DFT results

crystal  system  theory  remark  result
5-cation-layer unsupported (011) slab of polar Pmn2_1 HfO₂  indexed on a 3.4 × 5.1 × 3.8 Å cell, with 4 H2O taken up on each face per 43 Å² cell, faces named by its polarization as cut  LDA on r2SCAN+rVV10 geometries  the same calculation in r2SCAN+rVV10 missed its lab check; the film left that phase as it relaxed, and what it became depends on the search; rough, as the bare film leaves this phase  mean H₂O uptake energy per molecule, relative to the adsorbate-free film (negative if downhill) -1.472 eV
unsupported 6-cation-layer (001) slab cleaved from ferroelectric o-Hf₀.₅Zr₀.₅O₂ (Pca21)  polar c axis, alternating Hf and Zr planes, 1 NH₃ adsorbed on each surface per 26 Å² cell, surfaces labeled by the as-cut polarization  PBEsol on r2SCAN+rVV10 geometries  not checked against measurements; the film left that phase as it relaxed, and what it became depends on the search; rough, as the bare film leaves this phase  mean NH₃ uptake energy per molecule, relative to the adsorbate-free film (negative if downhill) -1.322 eV
a free-standing (011) film of 8 cation layers cut from polar orthorhombic (Pca21) ZrO2  polar axis c, with 3 × (O added as a peroxide) on each face per 38 Å² cell  r2SCAN on r2SCAN+rVV10 geometries  not checked against measurements; includes the effect of the field from its faces' net charge; rough, as the bare film leaves this phase  peroxide formation energy per added O, referenced to the clean slab and O₂ (negative = exothermic) 0.757 eV
freestanding ZnO thin film with (0001) orientation and 2 cation layers derived from the wurtzite structure (P63mc)  adsorption of OH⁻ at the positive polar face and H⁺ at the opposite face, each at an areal density of 2 per 36 Å², 2×2 cell  LDA on r2SCAN+rVV10 geometries  not checked against measurements; rough, as the bare film leaves this phase  E_ads per charge pair put on the faces of the bare film by taking up H₂O (negative if favourable) -0.697 eV